DFT results

Q: What does DFT (r2SCAN) give for Ta2InS4 (space group #44)?
A: The shear modulus of elasticity is 29.8 GPa, the Young's modulus is 75.6 GPa, the Poisson's ratio ν is 0.27, the density ρ is 6.48 g/cm3, the hydrostatic bulk modulus is 48.5 GPa and the universal anisotropy index A^U is 4.5.

Task: estimate the DFT (r2SCAN) result for SnIn5Mg8 (space group #82).
Answer: In 5s projected DOS at the Fermi level (states/eV per In atom) 0.087, In 5p projected DOS at the Fermi level (states/eV per In atom) 0.58, Sn 5s projected DOS at the Fermi level (states/eV per Sn atom) 0.046 and Sn 5p projected DOS at the Fermi level (states/eV per Sn atom) 0.58

Task: estimate the r²SCAN+U+rVV10 result for PuMnRbCl6 (space group #163).
Answer: ΔE_hull 53 meV per atom, density ρ 3.50 g/cm3 and formation energy with SOC -2.090 eV per atom

Task: estimate the DFT (r2SCAN) result for Al2InMg (space group #99).
Answer: formation energy per atom 0.05 eV per atom

Task: estimate the r²SCAN+rVV10 result for C6H8Ag2N4O6S (space group #2).
Answer: elastic constant C24 -0.4 GPa, elastic constant C25 0.2 GPa, elastic constant C26 10.9 GPa, elastic constant C34 -8.1 GPa, elastic constant C35 25.5 GPa and elastic constant C36 7.2 GPa

Task: estimate the DFT (r2SCAN) result for NbWPt14 (space group P4/mmm).
Answer: mean atoms-in-molecules (AIM) basin volume for Nb 11.2 Å3, mean atoms-in-molecules (AIM) basin volume for W 12.3 Å3 and mean atoms-in-molecules (AIM) basin volume for Pt 15.9 Å3

Task: estimate the r²SCAN+rVV10 result for U2Tl3RbTe6 (space group #12).
Answer: avg. Bader charge (Rb) 0.76 e, avg. Bader charge (Tl) 0.48 e, avg. Bader charge (U) 1.75 e and avg. Bader charge (Te) -0.95 e

Task: estimate the r²SCAN+rVV10 result for NpBiBr6 (space group #12).
Answer: nearest-neighbour Bi–Br distance 2.86 Å and nearest-neighbour Np–Br distance 2.86 Å

Task: estimate the r²SCAN+U result for Ti2VO6 (space group Pnnm).
Answer: shear modulus of elasticity 86.2 GPa, Young's modulus 219 GPa, Poisson's ratio ν 0.27, density ρ 4.13 g/cm3, hydrostatic bulk modulus 153 GPa and universal anisotropy index A^U 0.68

Task: estimate the r²SCAN+rVV10 result for Ca2O2Cl2 (space group #12).
Answer: ΔE_hull 41 meV per atom, cohesive energy Ec 4.62 eV per atom and density ρ 2.64 g/cm3

Task: estimate the r²SCAN+rVV10 result for Zr2Te3 (space group C2/m).
Answer: density of states at the Fermi level with spin-orbit coupling 0.49 per eV per atom

Task: estimate the DFT (r2SCAN) result for In3ZrLa12 (space group #123).
Answer: La 5d electron count per atom (filled states) 2.3, mean energy of the filled lanthanum 5d states measured from the Fermi level -1.02 eV, La 4f electron count per atom (filled states) 0.1, mean energy of the filled lanthanum 4f states measured from the Fermi level -0.69 eV, Zr 4d electron count per atom (filled states) 2.8 and mean energy of the filled zirconium 4d states measured from the Fermi level -0.82 eV